Computed values

We ran BEEF-vdW on hexagonal intermetallic HoCo3Cu2 (P6/mmm) and found that its heat of formation is -0.05 eV atom⁻¹.
We ran PET-OMat-S (machine-learned potential) on monoclinic In5AlNAs5 (Cm) and found that its heat of formation is -0.18 eV atom⁻¹.
We ran DFT (PBEsol) on tetragonal ordered TaVSi2As1.5P0.5 (I4mm) and found that its heat of formation is -0.56 eV atom⁻¹.
When triclinic barium copper cadmium telluride Ba2Cu2Cd2Te5 (P1) (P1 order with 59% unlike pairs) is calculated with DFT (r2SCAN) (remark: doubtful: it includes the strain energy of another functional's geometry), the heat of formation is -0.91 eV atom⁻¹.
When monoclinic Ga3BP2Sb2 (Cm) is calculated with DFT (PBEsol) (remark: doubtful: it relaxed to a cell whose proportions differ from the given one's by over 8%), the heat of formation is -0.07 eV atom⁻¹.
When monoclinic lead tin zinc sulfide Pb2SnZnS4 (Pm) is calculated with PET-OMAD-S (machine-learned potential), the heat of formation is -0.47 eV atom⁻¹.
When Ag2Cu4Al (R3m) is calculated with DFT (r2SCAN), the heat of formation is 0.07 eV atom⁻¹.
We ran hybrid DFT (HSE06) on rhombohedral intermetallic AgCu2Sn4 (R-3m) (remark: doubtful: it includes the strain energy of another functional's geometry) and found that its heat of formation is 0.04 eV atom⁻¹.